Computed values

At the DFT-r2SCAN level, AlGaCo (space group Pnma) shows a net magnetization of 0.00 μB/atom. At the DFT-r2SCAN level, Y4SbS2 (space group Cmcm) shows an elongation of the equilibrium morphology of 1.04, a flatness of the equilibrium crystal habit of 1.06, a proportion of the equilibrium particle surface occupied by the dominant facet type of 52 %, an area-averaged γ of the equilibrium crystal shape (ECS) of 0.881 J m⁻², an energy of formation for a particle 5 nanometres in size of -1.527 eV per atom and a sphericity (Wulff construction) of 0.89. At the DFT-HSE06 level, zinc-blende GaAs (space group F-43m) shows a computed energy band gap of 1.36 eV. In experiments on it, the band gap is 1.43 eV (bulk). According to DFT-r2SCAN, ScNi2Ge (space group Fm-3m) has a computed energy band gap of 0.00 eV.